{"compound": "bare TiN(100) versus amorphous Si3N4 with 4.3 NH2 and 4.3 NH per nm²", "system": "initial uptake of tricarbonyl(trimethylenemethane)ruthenium after the inhibitor trimethoxy(propyl)silane (100 Pa; a full layer wherever it stays), precursor at 10 Pa", "method": "transition-state theory on optB88-vdW//r2SCAN+rVV10 (no better than guessing on published processes)", "remark": "r2SCAN+rVV10 missed its lab check on sticking probabilities; first steps on ideal surfaces, not a film's selectivity; one patch of a glass that a learned potential made; the limits are for a further step that takes 1 s or no time; the slab has a lower form; this approach missed its lab check on selectivity", "lower limit of log10(uptake rate on TiN(100) / uptake rate on Si3N4) at 150 °C": -11.3, "lower limit of log10(uptake rate on TiN(100) / uptake rate on Si3N4) at 250 °C": 1.6, "lower limit of log10(uptake rate on TiN(100) / uptake rate on Si3N4) at 350 °C": -0.8, "upper limit of the base-10 logarithm of the uptake rate on TiN(100) relative to Si3N4 at 150 °C": 6.5, "upper limit of the base-10 logarithm of the uptake rate on TiN(100) relative to Si3N4 at 250 °C": 11.2, "upper limit of the base-10 logarithm of the uptake rate on TiN(100) relative to Si3N4 at 350 °C": 9.0}